Simulation summary

Calculations on InAlGa₂As₂Sb₂ (Pm) with r2SCAN meta-GGA yield a mean atomic volume of 27.2 A^3/atom.

Calculations on La₂AuAl₇ (P-4m2) with OFR2 yield a mean atomic volume of 20.5 A^3/atom.

Calculations on RuNi₂AgAl₄ (P4/mmm) with DFT (PBEsol) yield a mean atomic volume of 13.1 A^3/atom.

With DFT-LDA, we obtain for CaAgZnSi₂ (I-4m2) (-1.5% biaxial strain in the (001) plane) a mean atomic volume of 17.1 A^3/atom.

Calculations on Sn7C (P-43m) with MS0 yield a mean atomic volume of 29.5 A^3/atom.

Calculations on Cd₃SnS₃Te (R3m) with r2SCAN+rVV10 yield a mean atomic volume of 27.8 A^3/atom.

Calculations on CaAg3Ge (P4mm) with r2SCAN meta-GGA yield a mean atomic volume of 21.1 A^3/atom.

With r2SCAN meta-GGA, we obtain for Ti₂CO (R3m) a mean atomic volume of 10.0 A^3/atom.